Calculated properties

Crystal & Space group & System & Method & Remark & Result \\
\hline
SbNiO$_{3}$ & R3 & neutral vacant Sb site (VSb) (site 2 of 2), 40-atom cell & LDA & - & calculated widest gap near the Fermi level 0.481 eV; calculated gap between filled and empty levels 0.000 eV \\
Mg$_{2}$TiGeO$_{6}$ & R3 & - & PBEsol & - & hole mass (harmonic mean over directions) 1.592 m_e; highest zone-centre vibration of the computed cell 693.8 cm⁻¹; energy of mixing from MgTiO3 and MgGeO3 in the R-3 structure 25.17 meV/atom \\
KTlBr$_{2}$(11$\bar{2}$0) surface & P$\bar{3}$m1 & 9.0 Å film & PBEsol & - & ionization energy 5.55 eV \\
TaNbSe$_{8}$(110) surface & P422 & 12.5 Å film & r2SCAN+D3(BJ)-ATM & - & work function 4.08 eV \\
ZrNCl & R$\bar{3}$m & 2D sheet, 1 layer & HSE06 & - & ionization energy 7.38 eV \\
Ge$_{2}$STe(010) surface & Cm & 8.0 Å film & PBE0@PBE & - & ionization energy 5.33 eV \\
Al$_{5}$InSb$_{6}$ & P31m & - & LDA & - & lattice constant a 7.546 Å; lattice constant c 7.178 Å; density 4.599 g/cm³; mean distance to the nearest neighbour 2.661 Å; shortest distance between two atoms 2.637 Å \\
Sn4S3Se5 & Pm & Bi substituting for S (site 1 of 3), 1 in 6 & r2SCAN+D3(BJ) & doubtful & substitution energy 1.75 eV \\